HgSrO2 [R-3m] by r²SCAN's harmonic phonons -> ΔEg(ZPR) at fixed lattice constants with r²SCAN phonons -316 meV, band gap renormalization at 300 K (fixed lattice, r2SCAN phonons) -502 meV